DFT results

Compound, Symmetry, Theory, Onset of direct absorption at 1 per μm [eV], Calculated onset above band gap [eV], Onset of direct absorption at 10 per μm [eV], Direct absorption at 589 nm [per μm], Efficiency of an ideal solar cell 0.5 μm thick by direct absorption [%]
Ac1 Li1 O1 S1, "P4/nmm, tetragonal", r2SCAN shifted to the HSE06 gap, 4.82, 0.63, 5.19, 0.00, 0.0
Li2Al2SeS3, C2, r2SCAN shifted to the HSE06 gap, 4.91, 0.55, 5.42, 0.00, 0.0
Be1 H4 K1 Rb1, "Cmcm, orthorhombic", r2SCAN shifted to the HSE06 gap, 5.65, 0.25, 5.95, 0.00, 0.0
Li4SiO4, Cmcm, r2SCAN shifted to the HSE06 gap, 7.68, 0.33, 8.39, 0.00, 0.0
Ag1 F6 Na5, "C2/m, monoclinic", r2SCAN shifted to the HSE06 gap, 5.89, 1.12, 7.73, 0.00, 0.0
Ag1 Cs1 K2 S2, "Pnnm, orthorhombic", r2SCAN+rVV10 shifted to the HSE06 gap, 3.78, 0.42, 3.98, 0.00, 0.3
N9 O1 P1, "P21/c, monoclinic", r2SCAN+rVV10 shifted to the HSE06 gap, 5.48, 0.06, 5.74, 0.00, 0.0
F10 Sb1 V1, "P-1, triclinic", r2SCAN+rVV10 shifted to the HSE06 gap, 4.77, 0.17, 5.41, 0.00, 0.0
Ba2CdF6, Immm, r2SCAN shifted to the HSE06 gap, 7.17, 0.34, 7.65, 0.00, 0.0
Ag1 O8 S2 Sc1, "C2/m, monoclinic", r2SCAN shifted to the HSE06 gap, 5.54, 0.29, 6.48, 0.00, 0.0
C8H5NO, "P21/c, monoclinic", r2SCAN+rVV10 shifted to the HSE06 gap, 3.98, 0.08, 4.28, 0.00, 0.0
Cl1 Fe1 Li1 O4 W1, "P21/m, monoclinic", r2SCAN+U shifted to the HSE06 gap, 3.65, 0.20, 4.94, 0.00, 0.6